Computed values

Calculations on vanadium substituting for tin in Cd$_2$SnGeP$_4$ in I$\bar{4}$, no. 82 (under the most favorable growth conditions for the defect) with r²SCAN with HSE06 band edges yield a formation energy with Fermi level at valence band top (charge +1) of 1.29 eV, a formation energy with Fermi level at valence band top (charge 0) of 1.39 eV, a formation energy with Fermi level at valence band top (charge -1) of 2.10 eV and a formation energy with Fermi level at valence band top (charge -2) of 4.06 eV.